First-principles data

rev-vdW-DF2 predicts that the band of the O-H stretch of hydrogen-bonded OH bonded to two Hf (the lower in wavenumber of 2 such; one mode per cell) at the reacting site after the step N-H* + HfCl4 → N-HfCl3* + HCl on aminated monoclinic HfO2(001), with 3.8 bridging NH2 and 3.8 bridging OH per nm² (1.1 nm² cell) (remark: the product may have lower forms) has an average length of the stretching bonds of 1.027 Å. r²SCAN+rVV10 predicts that the etch step (*N)2(*NH)SiCl + Cl2(g) → (*N)(*NH)SiCl2 + *NCl (Cl2 breaking the Si-N back bond (to *N)) on β-Si₃N₄(0001) with surface group densities of 6.0 nm⁻² for NH₂ and 6.0 nm⁻² for NH (1.50 nm² cell) has an equilibrium length of the product's new Si-Cl bond of 2.34 Å and an equilibrium length of the product's new N-Cl bond of 1.77 Å. rev-vdW-DF2 gives the band of the O-H stretch of hydrogen-bonded OH bonded to Hf and Si (one mode per cell) at the reacting site before the step O-HfI3* + H2S → O-HfI2(SH)* + HI (earlier: HfI4 binds at O-H and loses I as HI) on Q³ α-cristobalite SiO₂(101) surface (4.9 SiOH nm⁻²) (1.6 nm² cell) (remark: not checked against measurements) an infrared intensity I_⊥ (per cell, field perpendicular to the surface plane) of 2.7 km/mol. HISS predicts that an interstitial carbon atom complexed with a substitutional platinum dopant in silicon (Si) (net spin 1 μB at charge +1 and 0 μB at charge 0, in a metastable form at charge 0) (remark: the same atoms are lower as another defect; a lower electronic state was found; from an extrapolated curve; such barriers missed their lab check, and real ones can be far lower) has a classical e⁻ capture barrier (CCD curve crossing, q_initial = +1) of 1.17 eV. DD-PBE0 on HSE06 geometries predicts that lanthanum incorporated on the zirconium sublattice complexed with fluorine incorporated on the oxygen sublattice in ordered Hf₀.₅Zr₀.₅O₂ (space group Pc) (polar orthorhombic phase, Hf and Zr in alternate (001) planes, charge -1, spin 1/2, on the O site with 1 Hf and 2 Zr at a mean 2.11 Å, about C1 symmetry) (remark: this charge is never the stable one) has an integrated spin density summed over all F sites of 0.02 electrons, an integrated spin density summed over all Hf sites of 0.10 electrons, an integrated spin density summed over all La sites of 0.00 electrons, an integrated spin density summed over all O sites of 0.28 electrons and an integrated spin density summed over all Zr sites of 0.59 electrons. HISS + one-dimensional multiphonon theory with HSE06 coupling predicts that interstitial N in monoclinic ZrO2 (space group P21/c) (net spin 0 μB at charge -1 and 1 μB at charge -2) (remark: a lower electronic state was found; one charge is never the lowest (negative U); one vibration describes it poorly; the carrier changes its orbital on the way; the host also self-traps holes; other routes probably dominate; such values missed their lab check badly, and real capture can be far faster) has a direct non-radiative multiphonon capture cross-section for holes at 300 K, defect initially in charge state -2 of 1.1e-23 cm². optB88-vdW//rev-vdW-DF2 gives dissociation of adsorbed Ir(cyclo[CCHCHCHCH])(CH₂CHCHCH₂) into Ir(CH₂CHCHCH₂)* and cyclo[CCHCHCHCH]* on Ir(100) (remark: the same calculation in rev-vdW-DF2 missed its lab check; an adsorbate's ring lies on the surface, and has nearly left its metal) an activation barrier relative to the adsorbed reactant of 0.72 eV. r²SCAN + one-dimensional multiphonon theory with HSE06 coupling predicts that calcium incorporated on the gallium sublattice complexed with boron incorporated on the gallium sublattice in gallium nitride (GaN) (net spin 1 μB at charge 0 and 0 μB at charge -1) (remark: such values missed their lab check badly, and real capture can be far faster) has a direct non-radiative multiphonon capture cross-section for electrons at 300 K, defect initially in charge state 0 of 1.1e-20 cm². PBEsol predicts that Pt at the Σ5 (210)/[001] symmetric tilt GB in body-centred cubic Mo (one solute atom per 0.89 nm²) (remark: the same calculation in r2SCAN missed its lab check) has a lowest segregation energy, referenced to a substitutional site in bulk Mo (negative values favour segregation) of -1.12 eV. rev-vdW-DF2 gives the reaction Al(CH3)2* + NiCl2* → Al(CH3)2Cl* + NiCl* on Al-terminated Ni2Al3(10-11) (remark: this method puts whole depositions too far uphill) a ΔE_rxn (species adsorbed separately) of -0.18 eV. r²SCAN+rVV10 gives a surface O atom (bonded to 2 H and Ti; donating 2 H bonds to Cl; 0.4 Å above the adsorbate-free surface's top heavy atom) beside intact adsorbed TiCl4 on hydroxylated (001) face of anatase-phase TiO₂ bearing 4.7 terminal OH groups per square nanometer (coverage 0.78 per nm²) (remark: the real surface's full reconstruction is left out; a bond of the surface opens) a d(O–H) of 0.97 Å, a d(O–Ti) of 2.13 Å and a shortest H···Cl distance as hydrogen-bond donor of 2.51 Å. r²SCAN predicts that a Zn atom (neighbours O at 1.94, 1.96, 1.96 and 1.96 Å; nearest metal Ga at 3.11 Å; 3.59 Å from the defect) at an O vacancy (charge +2; the missing O was bonded to 2 Ga and 1 Zn; nearest metals Ga at 2.0 Å, Ga at 2.1 Å, Zn at 2.1 Å, Ga at 2.2 Å and Ga at 3.2 Å) in amorphous Ga-Zn oxide (Ga:Zn = 1:1) (remark: not checked against measurements; a learned potential made the glass; includes a lasting rearrangement of the glass; without the cell's charged background, about 0.2 eV higher per unit of positive charge; with the core hole its sign may differ) has an initial-state chemical shift of the Zn 1s binding energy from its mean in the defect-free film of -0.69 eV and a Zn 1s binding energy shift without final-state effects, relative to the same atom in the absence of the defect of -0.59 eV.